First-principles data

r2SCAN predicts that a neutral oxygen-site vacancy in CaBAsO5 (P21/c, #14) has a change of the net moment by a vacancy of 0.00 μB.

r2SCAN predicts that Fe2Pd2Pt (P4/m, #83) has a formation energy of -0.2 eV/atom.

r2SCAN+rVV10 gives CsC8Bi3 (P21/m, #11) a mean surface energy of the equilibrium shape of 0.36 J/m², a share of the equilibrium shape on its main form of face of 76 %, a flatness of the equilibrium shape of 6.15, an elongation of the equilibrium shape of 1.12 and a formation energy of a 5 nm particle of 0.064 eV per atom.

r2SCAN+U predicts that MnMoO4 (Cmcm, #63) has a largest atomic moment of 4.18 μB, a magnetisation of 0.00 T and a lead of parallel spins over the best other order of -7 meV per magnetic atom.